First-principles data

WSi2 [I4/mmm], dissolved Ag, rich limits set by the pure elements or spontaneous vacancies, ignoring other compounds
functional: r2SCAN
remark: this method missed its lab check; may not be converged with the cell's size; this route is in doubt
activation energy for W-vacancy-mediated diffusion at equilibrium under W-rich conditions, referenced to the most stable site: 11.85 eV
W-rich equilibrium activation enthalpy of diffusion via V_Si, with its most stable site as the zero of energy: 2.60 eV
Si-rich equilibrium activation enthalpy of diffusion via V_W, with its most stable site as the zero of energy: 9.51 eV
activation energy for Si-vacancy-mediated diffusion at equilibrium under Si-rich conditions, referenced to the most stable site: 3.07 eV

tungsten monocarbide (WC) [P-6m2], silicon impurity atoms dissolved, Δμi ≤ 0 and vacancy E_f ≥ 0 as the only bounds on the rich limits, no limits from other compounds
functional: RPBE on r2SCAN geometries
remark: the same calculation in r2SCAN missed its lab check
activation energy for W-vacancy-mediated diffusion at equilibrium under W-rich conditions, referenced to the most stable site: 9.77 eV
W-rich equilibrium activation enthalpy of diffusion via V_C, with its most stable site as the zero of energy: 5.09 eV
C-rich equilibrium activation enthalpy of diffusion via V_W, with its most stable site as the zero of energy: 8.56 eV
activation energy for C-vacancy-mediated diffusion at equilibrium under C-rich conditions, referenced to the most stable site: 5.50 eV

tungsten hemicarbide (W2C) [P-31m], silicon impurity atoms dissolved, Δμi ≤ 0 and vacancy E_f ≥ 0 as the only bounds on the rich limits, no limits from other compounds
functional: optB86b-vdW on r2SCAN geometries
remark: the same calculation in r2SCAN missed its lab check
activation energy for W-vacancy-mediated diffusion at equilibrium under W-rich conditions, referenced to the most stable site: 3.48 eV
C-rich equilibrium activation enthalpy of diffusion via V_W, with its most stable site as the zero of energy: 3.41 eV